{"formula": "PtPd₃Ge₂Si₂", "sg": "Pm, no. 6", "case": "tin dopant on a germanium site (Sn(Ge)) (site 1 of 2), Sn doping level: 25%", "xc": "SCAN", "density of states within about 0.4 eV of the Fermi level [states/eV per atom]": 0.261}
{"formula": "Sr2Ag5Zn5", "sg": "P6mm", "xc": "PBE", "remark": "doubtful", "density of states within about 0.4 eV of the Fermi level [states/eV per atom]": 0.487}
{"formula": "ordered Zr₀.₂₅Ti₀.₇₅B₂", "sg": "P6/mmm, no. 191", "xc": "revTPSS", "density of states within about 0.4 eV of the Fermi level [states/eV per atom]": 0.122}
{"formula": "Zr₄CN₃", "sg": "R3̄m, no. 166", "case": "sulfur dopant on a nitrogen site (S(N)) (site 1 of 2), S doping level: 8.33%", "xc": "PBE", "density of states within about 0.4 eV of the Fermi level [states/eV per atom]": 0.291}
{"formula": "ZrV₂", "sg": "I4₁/amd, no. 141", "case": "tantalum dopant on a zirconium site (Ta(Zr)), 25% Ta doping, +2.4% biaxial strain in the (001) plane", "xc": "LAK", "density of states within about 0.4 eV of the Fermi level [states/eV per atom]": 1.812}
{"formula": "Ti₂HfCN₂", "sg": "Immm, no. 71", "xc": "LDA", "density of states within about 0.4 eV of the Fermi level [states/eV per atom]": 0.335}
{"formula": "Li₃Zn", "sg": "Fm3̄m, no. 225", "xc": "PBEsol", "density of states within about 0.4 eV of the Fermi level [states/eV per atom]": 0.431}
{"formula": "NbTaTi₂Si₄", "sg": "Pmmm, no. 47", "xc": "WC", "density of states within about 0.4 eV of the Fermi level [states/eV per atom]": 0.514}
{"formula": "GeSi4C", "sg": "P3m1", "case": "As substituting for Ge, 1 in 4", "xc": "GFN1-xTB (tight binding)", "density of states within about 0.4 eV of the Fermi level [states/eV per atom]": 0.182}
{"formula": "NbIn₃N₄", "sg": "Pm3̄m, no. 221", "case": "neutral nitrogen monovacancy (V(N)) (next to 6 In), 32-atom supercell", "xc": "PBE", "density of states within about 0.4 eV of the Fermi level [states/eV per atom]": 0.184}
{"formula": "HfOs", "sg": "R3̄m, no. 166", "case": "niobium dopant on a hafnium site (Nb(Hf)), doped at 1 in 16, biaxially strained by +2% in the (111) plane", "xc": "AM05", "density of states within about 0.4 eV of the Fermi level [states/eV per atom]": 0.221}
{"formula": "IrPtAg₂", "sg": "Pmm2, no. 25", "xc": "PBEsol", "remark": "doubtful", "density of states within about 0.4 eV of the Fermi level [states/eV per atom]": 0.822}
{"formula": "MoNiP", "sg": "P-62m", "case": "Cu substituting for Ni, 1 in 9", "xc": "r2SCAN", "density of states within about 0.4 eV of the Fermi level [states/eV per atom]": 0.621}
{"formula": "C15 ScNi₂", "case": "copper dopant on a nickel site (Cu(Ni)), Cu doping level: 6.25%", "xc": "PBE", "density of states within about 0.4 eV of the Fermi level [states/eV per atom]": 0.799}
{"formula": "TaSi₃C₄", "sg": "P3m1, no. 156", "case": "neutral tantalum-on-silicon antisite (Ta(Si)) (site 1 of 3), 32-atom supercell", "xc": "PBE", "density of states within about 0.4 eV of the Fermi level [states/eV per atom]": 0.229}
{"formula": "HfTaNb2N4", "sg": "P3m1", "case": "S substituting for N (next to 3 Hf and 3 Nb), 1 in 16", "xc": "r2SCAN", "density of states within about 0.4 eV of the Fermi level [states/eV per atom]": 0.248}